aqueous conversion of [Y(HO2)2(H2O)5]⁺ (distorted tricapped trigonal prismatic, singlet, ligand bound by 2 O and 2 OH, protonated at coordinated O ×2) to [Y(HO2)2(H2O)6]⁺ (capped square antiprismatic, singlet, ligand bound by 2 O and 1 OH, protonated at O and coordinated O), balanced by liquid water; ligand, in any protonation state: peroxide
functional: PBE0-D3(BJ)/SMD//B3LYP-D4 with no outer waters
remark: not checked against measurements
standard Gibbs energy change at 25 °C: 16.2 kJ/mol

α-Al2O3(0001), hydroxylated, 15.3 bridging OH groups/nm², reaction O-H* + HfI4 → O-HfI3* + HI (first ligand exchange), 1.37 nm² cell
functional: RPBE//r²SCAN+rVV10
remark: r2SCAN+rVV10 missed its lab check on barriers; a lower path may exist
relative energy of the transition state (zero = separated reactants): 0.90 eV
reverse barrier from the adsorbed products: 1.07 eV

MoO(CH3)F3* dissociation into MoOF3* and CH3* on Mo(110)
functional: harmonic transition-state theory on optB88-vdW//rev-vdW-DF2
remark: the same calculation in rev-vdW-DF2 missed its lab check on barriers
log10 kf(200 °C) in s⁻¹: 10.1
log10 kf(300 °C) in s⁻¹: 10.7
log10 kf(400 °C) in s⁻¹: 11.1
log10 kb (s⁻¹ per site, unit coverages) at 300 °C: 4.2

Au (No. 225), free-standing 3.1 nm thick (100) film, 15 atomic layers, 300 K, current along [001]
functional: DFT-r2SCAN
remark: not checked against measurements
ballistic conductance per unit width: 33.2 G₀/nm
area-specific ballistic conductance G_bal/A: 0.831 ×10¹⁵ S/m²
ballistic conductance per unit area relative to bulk: 0.958
conductivity ratio σ/σ_bulk assuming equal, constant relaxation times: 0.926

4H-SiC, As–H defect pair (As_Si–H_i), 4H polytype, charge +1, spin 1/2, on the quasi-cubic site of Si, about Cs symmetry, nucleus: Si with 4 C at 1.87 to 1.88 Å and 1 H at 2.10 Å, 3.23 Å from the atom with the most spin, mean of 2 alike
functional: r²SCAN on HSE06 geometries
remark: this charge is never the stable one; the isotropic part lacks core polarization
²⁹Si isotropic hf coupling (Axx + Ayy + Azz)/3: -34.4 MHz
anisotropic ²⁹Si hyperfine constant b (A∥ = a + 2b): -1.16 MHz

gas-phase reaction Be(OiPr)2 → Be(OiPr) + OiPr
functional: PBE0-D3(BJ)
Be-O bond length to the leaving ligand in the reactant: 1.415 Å
cumulative Wiberg-Mayer bond order of the leaving ligand to the remaining fragment: 0.44
compliance-based force constant of the bond that breaks: 404 N/m
Q_Bader(L), L = leaving ligand, reactant geometry: -0.86 e
vertical bond dissociation energy, electronic energy only: 512 kJ/mol

first transition state in the aqueous cleavage of the Si-H bond of Si(SiH3)(PH2)(OH)-H (a cluster model of silicon with phosphorus) by OH⁻, 3 further explicit waters, etchant at 1 mol/L, associative path; at this point: Si-O forms and H transfer
functional: ωB97M-V/SMD//B3LYP-D4
Wiberg bond order (WBO) of the silicon–hydrogen bond to the leaving group: 0.85
intrinsic atomic orbital (IAO) charge on the Si center: 0.85 e
IAO partial charge of the leaving hydrogen atom: -0.22 e
Wiberg bond index of the forming Si–O bond: 0.15

adsorbate-free Pd(111), Cl atom (in ClMoO2; bonded to Mo, and to Pd of the surface) of the adsorbed product of the step MoO2Cl2 → MoO2Cl* + Cl*, coverage 0.95 per nm²
functional: RPBE ΔSCF on r²SCAN+rVV10 geometries
remark: not checked against measurements; the product may have lower forms
Cl 2p3/2 BE shift (after adding the work function of the surface without adsorbates, reference: Cl attached to Mo in MoO2Cl2 vapor): -2.88 eV

vapor-phase SiCl2 insertion into a bond of HfI4 producing Hf(SiCl2I)I3
functional: PW6B95-D3(BJ)//ωB97X-D3(BJ)
remark: the same calculation in ωB97M-V missed its lab check on transition metals' reaction enthalpies; the bond is only partly broken in the product
enthalpy of reaction at 298 K: -66.7 kJ/mol

N on S's site in free-standing monolayer PdS2 (pentagonal)
functional: r²SCAN+rVV10
remark: not checked against measurements
E_f (q = 0) relative to N2 gas and α-S: 2.02 eV

gaseous Pd(allyl)(OH), name: (allyl)(hydroxo)palladium
functional: PBE0-D3(BJ)//ωB97X-D3(BJ)
remark: not checked against measurements
vertical ionization energy: 8.35 eV
adiabatic ionisation energy: 8.17 eV
electron affinity at the fixed neutral geometry: 0.44 eV
adiabatic electron affinity Eea: 0.95 eV
VDE of the anion: 1.30 eV

amorphous InGaZnO4 (cooled at 3 K/ps), Ga atom (bonded to 4 O at 1.83 to 1.91 Å), defect-free, quenched sample 3
functional: LAK on r²SCAN geometries
remark: such values missed their lab check; a learned potential made the glass
⁷¹Ga C_Q: -10.6 MHz

Cu2O(100) with 5.6×10¹⁴ cm⁻² bridging OH (copper native oxide model), reaction Hf(NO3)4 → Hf(NO3)3* + NO3*, 1.43 nm² cell, gas at 10 Pa
functional: transition-state theory on r²SCAN+rVV10
remark: this method missed its lab check on sticking probabilities; with estimated vibrations
lg(A/s⁻¹) for the forward reaction of the adsorbed reactant, T = 250 °C: 13.2
log10 of the rate constant from the adsorbed state in s⁻¹ at 250 °C: 0.5

isolated neutral Zr–Hg atom pair, lowest electronic state found, relative to the separate atoms
functional: scalar-relativistic MP2
remark: not checked against measurements
pair interaction energy at an interatomic distance of 0.35 Å: 10769.9 eV
pair interaction energy at an interatomic distance of 1 Å: 269.1 eV
pair interaction energy at an interatomic distance of 1.1 Å: 172.0 eV
pair interaction energy at an interatomic distance of 1.2 Å: 112.2 eV
pair interaction energy at an interatomic distance of 1.3 Å: 74.40 eV
pair interaction energy at an interatomic distance of 1.4 Å: 49.96 eV

adsorbate-free Ru(0001), Ti atom (bonded to 4 Cl, and to Ru of the surface) of intact adsorbed TiCl4, coverage 0.99 per nm²
functional: r²SCAN on r²SCAN+rVV10 geometries
Bader charge on Ti in the ground state: 1.61 e
Q_Bader of Ti (final state, incl. core-hole charge): 1.28 e
extra electrons in the adsorbate's Bader volumes with the core hole relative to the ground state (overestimate of charge transfer): 1.20

hydroxylated m-ZrO2(001) with 7.5 bridging OH groups per nm², reaction O-Hf(NMe2)3* + H2O → O-Hf(NMe2)2(OH)* + HNMe2 (co-reactant's ligand exchange; following O-H* + Hf(NMe2)4 → O-Hf(NMe2)3* + HNMe2; the grafted Hf is bonded to two O and one OH of the surface), 1.07 nm² cell
functional: r²SCAN+rVV10
zero-point correction to the activation barrier (from an intermediate): -0.01 eV
ZPE correction to the apparent activation barrier, measured from the separated reactants: 0.08 eV
change in the pre-reaction adsorption energy on including ZPE: 0.15 eV
zero-point correction to ΔE_rxn, from the separated reactants to the separated products: 0.13 eV